Task: estimate the ωB97M-V//ωB97X-D3(BJ) result for the gas-phase dissociation BMe2(OH2) → BMe(OH2) + CH3 (remark: not checked against measurements; a ligand is only loosely held, with no true bond).
Answer: bond dissociation energy at 0 K 3.13 eV

Task: estimate the ωB97M-V/SMD//B3LYP-D4 result for the aqueous reaction of H3PO4 with Si(NH2)F2–NH2 (a molecular model of silicon nitride) to cleave the Si–N linkage (3 additional explicit water molecules, 1 M etchant, associative mechanism) (remark: this method missed its lab check).
Answer: Gibbs free energy of association of the separated reactants into the reactant complex at 25 °C 21.9 kJ/mol, Gibbs energy of activation for TS1 measured from the separated reactants (Si-O formation and H transfer, 25 °C) 28.4 kJ/mol, G_rel of the 1st intermediate (adduct, T = 25 °C, referenced to separated reactants) 25.7 kJ/mol, ΔG(IM2) relative to isolated reactants (adduct, T = 25 °C) -31.0 kJ/mol, free energy of adduct intermediate IM3 with respect to the isolated reactants at 25 °C -34.9 kJ/mol and ΔG(TS3, H transfer) vs. separated reactants at 25 °C -12.9 kJ/mol

Task: estimate the ωB97M-V//ωB97X-D3(BJ) result for the gas-phase dissociation Nb(O)Me3⁻ → NbMe3⁻ + O (remark: not checked against measurements).
Answer: reaction energy for dissociation at 0 K 7.97 eV

Q: What does transition-state theory on r²SCAN+rVV10 give for the reaction Zr-O + H2O → Zr-OH + H-O of one molecule with one Zr-O bond in amorphous Zr2Al2O7 (at one 2.06 Å bond picked as typical, with the attacked Zr bonded to 8 O, and the leaving O to 3 Zr at angles of 111° and 121° to the bond) (remark: not checked against measurements; a learned potential made the glass; other bonds change too; may be several orders of magnitude too high; the search is unsure in glasses with a metal; the highest of 2 saddles; rough, as the saddle's unstable mode wasn't resolved; the attacked bond doesn't fully break; a higher saddle may lie on the way; no tunnelling or back reaction)?
A: The lg r at 25 °C (reaction frequency r per bond in s⁻¹, gas uptake equilibrated at 1 bar) is -28.9.